Simulation summary

| compound | symmetry | measured | theory | result |
|---|---|---|---|---|
| Cr<sub>2</sub>Hf | Fd-3m, cubic | Cr2Hf (C14, P63/mmc): density 10.2 g/cm³ | r²SCAN | modulus of rigidity (G) 67.6 GPa; Young's modulus 150 GPa; negative ratio of transverse to axial strain 0.11; mass density 9.96 g/cc; bulk modulus (K) 63.4 GPa; universal elastic anisotropy index 0.01 |
| SrMg2PtZn | I4mm | - | r²SCAN | ε<sub>1</sub> at 633 nm -11; ε<sub>2</sub> at 633 nm 12 |
| SrCaMnTiO6 | P4mm | - | r2SCAN+U shifted to the HSE06 gap | refractive index n (λ → ∞) 2.37; ε<sub>∞</sub> 5.61; index of refraction n for 589 nm light 2.57; long-wavelength birefringence 0.057; 589 nm birefringence 0.152; photon energy at which the direct absorption coefficient reaches 1 μm⁻¹ 2.29 eV |
| Li2SeO4·H2O | P21 | - | r2SCAN shifted to the HSE06 gap | photon energy at which the direct absorption coefficient reaches 1 μm⁻¹ 7.02 eV; theoretical absorption onset energy minus bandgap 0.58 eV; photon energy at which the direct absorption coefficient reaches 10 μm⁻¹ 7.40 eV; α<sub>dir</sub>(589 nm) 0.00 per μm; η<sub>max</sub> of an ideal 0.5 μm thick solar cell (direct transitions only) 0.0 % |
| Ru2TaAl | P4/mmm | - | r²SCAN | unscreened Drude plasma frequency ħω_p 2.43 eV; smallest principal Drude plasma energy ħω_p 1.96 eV; lowest plasmon frequency 18.76 eV; onset of interband transitions 0.45 eV; solar absorptivity of the opaque material 49 %; visible light transmission (VLT) through a 10 nm film 18 % |
| AgY<sub>2</sub>RbSe<sub>4</sub> | Cmcm, orthorhombic | - | r2SCAN+rVV10 | shortest Ag–Se bond length 2.58 angstrom; shortest Y–Se bond length 2.86 angstrom; shortest Rb–Se bond length 3.25 angstrom |
| Cu5S4 | I-42m | - | r²SCAN | shortest Cu–S bond length 2.26 angstrom |
| C12H14N4O2 | P21/c | - | HSE06 | theoretical electronic band gap 4.1 eV |
| Ta<sub>2</sub>FeK<sub>3</sub>O<sub>9</sub> | P-3m1, trigonal | - | HSE06 | theoretical electronic band gap 0.0 eV |
| Ga<sub>2</sub>La<sub>4</sub>Ge<sub>5</sub> | P2/m, monoclinic | - | r²SCAN | partial DOS of La 5d states at E<sub>F</sub> per eV and La atom 0.51; partial DOS of La 4f states at E<sub>F</sub> per eV and La atom 0.063; partial DOS of Ga 4s states at E<sub>F</sub> per eV and Ga atom 0.013; partial DOS of Ga 4p states at E<sub>F</sub> per eV and Ga atom 0.15; partial DOS of Ge 4s states at E<sub>F</sub> per eV and Ge atom 0.026; partial DOS of Ge 4p states at E<sub>F</sub> per eV and Ge atom 0.17 |
| LuFrO<sub>2</sub> | P6<sub>3</sub>/mmc, hexagonal | - | r2SCAN+SOC | E<sub>g</sub> (r2SCAN+SOC) 2.86 eV |
| Cu<sub>2</sub>LuLaO<sub>2</sub>S<sub>2</sub> | P4mm, tetragonal | - | r²SCAN | ΔE<sub>f</sub> -2.2 eV per atom |